Computed values

As on Ga's site next to Be on Ga's site in zinc-blende GaAs (space group F-43m) (charge -1, Cs symmetry, local vibrational mode: the 3rd highest of 3) was studied in r2SCAN (remark: less sure, as it changed much in a smaller cell), where its mode kinetic energy fraction on the defect Be equals 0.93, its mode kinetic energy fraction on As at 2.27 Å from the defect's Be equals 0.04, its mode kinetic energy fraction on As at 2.28 Å from the defect's Be equals 0.02 and its angle between ⟨110⟩ and the displacement of the defect Be atom equals 12 degrees.
An O atom (neighbours Ga at 2.05 Å (which has 5 O), In at 2.11 Å (5 O), In at 2.24 Å (6 O), In at 2.29 Å (6 O)) in amorphous indium gallium zinc oxide with an atomic ratio of In:Ga:Zn = 4:1:1 (quenched, defect-free, sample ID 1) was studied in r²SCAN ΔSCF (remark: not checked against measurements; a learned potential made the glass), where its O 1s chemical shift in binding energy, referenced to the average of all O sites in the defect-free film equals 0.08 eV.
the gas-phase dissociation GeCl2(OMe)⁻ → GeCl2⁻ + OCH3 was studied in ωB97M-V//ωB97X-D3(BJ) (remark: not checked against measurements), where its E_diss at 0 K equals 3.74 eV.
Within ωB97M-V//r²SCAN+rVV10, the reaction Zr(NH3)* + NH3(g) → Zr(NH3)2* at the added Zr atom (originally bonded to 6 F) on β-ZrF4(100) with one added ZrF4 unit (1.54 nm² slab cell) (remark: not checked against measurements) is found to have a reaction energy of the ligand's uptake of -1.53 eV.